Calculated properties

| Formula | System | Theory | Remark | Result |
|---|---|---|---|---|
| gas-phase reaction CH2CCHNCH2 → CH2CCH + CH2N | - | r²SCAN-D4//PBE0-D3(BJ) | not checked against measurements | Δ_rH(298 K) 247.1 kJ mol⁻¹ |
| Ge(111), with one H on each top Ge atom | etch step (*Ge)GeF3 + HCl(g) → *GeH + GeClF3(g) (HCl breaking the last Ge-Ge back bond; once the site has reacted with 2 HF), 1.25 nm² cell | HSE06-D3(BJ)//r²SCAN+rVV10 with a ωB97M-V cluster correction | r2SCAN+rVV10 missed its lab check on barriers; its electronic state is in doubt; may include the relief of strain in an etched pit | transition-state energy relative to the adsorbed products 2.85 eV |
| rock salt AlN with Li on 12.5% of the cation sites and Si on 25% of the cation sites | stress-free, one quasi-random Al30Si12Li6N48 cell | r2SCAN meta-GGA | the same calculation in HSE06 missed its lab check | calculated electronic band gap (counting any defect levels) 3.64 eV |
| amorphous phase of In-Ga-Zn-O with 5:1:3 cation stoichiometry | O atom (bonded to 3 In and 1 Zn; 3.05 Å from the defect) at interstitial H (charge -1; as a hydroxyl; nearest metals Zn at 2.4 Å, Zn at 2.5 Å, In at 2.7 Å, In at 3.0 Å and Zn at 3.1 Å) | LAK on r²SCAN geometries | such values missed their lab check; a learned potential made the glass; it may ionize in a larger cell; metals trap two of the electrons, and in HSE06 such forms are almost never as stable as charge +1; the sign means little, as η is near 1 | C_Q(¹⁷O) 2.00 MHz |